First-principles data

crystal, symmetry, case, method, mean distance from P to 4 O neighbours (for the defect's P) [Å]
monoclinic HfO₂, -, "P_Hf, charge +1, C1 symmetry", HSE06 at r2SCAN's lattice, 1.558
alpha-quartz O₂Si, "P3₂21, no. 154", "Zr_Si–P_Si complex, charge +1, C1 symmetry", PBEsol at r2SCAN's lattice, 1.541